Calculated properties

amorphous In-Ga-O with In:Ga = 1:1, Ga atom (bonded to 5 O; 2.06 Å from the defect) at an O vacancy (charge +2; the missing O was bonded to 1 In and 2 Ga; nearest metals Ga at 2.1 Å, In at 2.3 Å, Ga at 2.4 Å, Ga at 3.0 Å and In at 3.5 Å)
functional: HSE06 on r2SCAN geometries
remark: such values missed their lab check; a learned potential made the glass
quadrupole interaction constant C_Q of the ⁷¹Ga nucleus: 12.6 MHz

amorphous In-Ga-O with In:Ga = 1:2, O atom (bonded to 1 In and 2 Ga at 1.86 to 2.32 Å), defect-free, quenched sample 6
functional: LAK on r2SCAN geometries
remark: such values missed their lab check; a learned potential made the glass
¹⁷O NMR quadrupolar coupling parameter C_Q: -4.41 MHz

WF6 on the InP(100) 2×2 reconstruction, P-dimer terminated, one H per dimer, coverage 0.72 per nm², intact
functional: RPBE-D3//r2SCAN+rVV10
remark: not checked against measurements
adsorption energy E_ads (negative = exothermic): -0.31 eV

InMe3 adsorbed on bare tetragonal SrTiO3(001), TiO2-ended, coverage 0.83 per nm², reacted: split into InCH3 (on O) and 2 × CH3 (on Ti), 2 In-C bonds opened
functional: r2SCAN+rVV10
remark: the real surface's reconstruction is left out
total Bader charge of the atoms originally in the adsorbate: 0.34 e
vacuum energy level shift on adsorption: 0.22 eV